Calculated properties

According to DFT (r2SCAN), Re-for-Ni substitution in amorphous Ni₅₅W₄₅ (averaged over sites) (remark: this method missed its lab check; a learned potential made the glass; only 1 site gave a value; sites were chosen for an easy hop of the host's atom) has a difference in vacancy-mediated diffusion activation energy from Ni self-diffusion, taken as barrier difference less vacancy binding energy of 0.01 eV.
At the PBEsol on r2SCAN geometries level, Nb-for-Ni substitution in amorphous Ni₅₅W₄₅ (averaged over sites) (remark: the same calculation in r2SCAN missed its lab check; a learned potential made the glass; only 1 site gave a value; sites were chosen for an easy hop of the host's atom) shows a difference in vacancy-mediated diffusion activation energy from Ni self-diffusion, taken as barrier difference less vacancy binding energy of -0.90 eV.
At the RPBE on r2SCAN geometries level, Na-for-Ni substitution in amorphous Ni₅₀Zr₅₀ (averaged over sites) (remark: the same calculation in r2SCAN missed its lab check; a learned potential made the glass; only 1 site gave a value; sites were chosen for an easy hop of the host's atom) shows a difference in vacancy-mediated diffusion activation energy from Ni self-diffusion, taken as barrier difference less vacancy binding energy of -0.61 eV.
At the RPBE on r2SCAN geometries level, Zn-for-Ni substitution in amorphous Ni₆₀Nb₄₀ (averaged over sites) (remark: the same calculation in r2SCAN missed its lab check; a learned potential made the glass; only 2 sites gave a value; sites were chosen for an easy hop of the host's atom) shows a difference in vacancy-mediated diffusion activation energy from Ni self-diffusion, taken as barrier difference less vacancy binding energy of -0.28 eV.